DFT results

With r²SCAN, we obtain for trigonal CsGaNH [P3m1] a ρ of 5.459 g/cm³, an average distance from each atom to its closest neighbor of 2.043 Å, a unit cell dimension a of 3.389 Å, a c-axis length of 6.657 Å and an average distance from the N site to its 3 nearest neighbors of 2.044 Å.
Calculations on tetragonal Ti₂NbN₃ [I4/mmm] with GGA-PBEsol yield a volume of 9.7 A^3/atom.
Calculations on orthorhombic B₄PAs₂Sb [Pmm2] with r²SCAN yield an E_f of -0.04 eV/atom.
Calculations on tetragonal ordered Si₀.₁₂₅Ge₀.₈₇₅ [P4̄m2] (at 2 GPa) with GFN1-xTB (tight binding) yield a lowest zone-centre optic mode frequency (negative when imaginary) of 44.25 1/cm.
With GGA-PBEsol, we obtain for Pt2LiB [P-3m1] a lowest zone-centre optic mode frequency (negative when imaginary) of 78.11 1/cm.
With PBEsol+D3(BJ), we obtain for tetragonal KMg₄SbBi₂ [P4/mmm] (+2.4% uniaxial strain along [001]) a volume of 29.4 A^3/atom.
With r2SCAN+SOC, we obtain for Ta2NiAl3 [R-3m] a volume of 14.6 A^3/atom.
With r²SCAN, we obtain for tetragonal Au₂MnGeS₄ [I4̄] a ρ of 6.240 g/cm³, an average distance from each atom to its closest neighbor of 2.332 Å, a unit cell dimension a of 5.620 Å, a c-axis length of 10.95 Å and an average distance from the Au site to its 4 nearest neighbors of 2.507 Å.
Calculations on Mg2Zn5Se2Te5 [R3m] with r²SCAN yield an E_f of -0.78 eV/atom.
Calculations on tetragonal Mn₃Pt₂ [P4/mmm] with r²SCAN (remark: not the ground state; doubtful) yield a lowest zone-centre optic mode frequency (negative when imaginary) of 51.52 1/cm.
Calculations on trigonal Mo₃SnS₇Te [P3m1] (-0.5% uniaxial strain along [1-100]) with rVV10 yield a calculated bandgap energy of 0.00 eV.
Calculations on hexagonal HfSeTe [P6₃mc] with rVV10 yield a volume of 29.1 A^3/atom.
With r²SCAN, we obtain for rhombohedral WIr₃O₈ [R3̄] an electron-phonon resistivity at 300 K of 30.9 μΩ-cm.
With r²SCAN, we obtain for monoclinic Sn₂Sb₂Te₄Se [Cm] a volume of 33.0 A^3/atom.
Calculations on rhombohedral SrY₂P [R3̄m] (on the lattice of CaY2P) with HSE yield an electronic DOS in a window of about ±0.2 eV centered on the Fermi energy of 0.820 states/eV per atom and a ⟨vF⟩ of 2.828 10⁵ m/s.
With r²SCAN, we obtain for cubic HfNb₂O₇ [Pa3̄] (on the lattice of HfV2O7) a total (electronic + ionic) dielectric constant of 10.8.